Computed values

F (space group I-43m)
functional: r2SCAN+D3(BJ)
atomic volume: 20 Å³/atom

tetragonal Fe4PtCo2 (space group #107)
functional: DFT (r2SCAN)
computed band gap: 0.0 eV

FeBiTe (space group P21/c), on the lattice of FeSbTe
functional: hybrid DFT (HSE06)
computed band gap: 0.7 eV

monoclinic AlIn4N3Sb2 (space group #8)
functional: DFT (r2SCAN)
formation energy from the elements: -0.1 eV per atom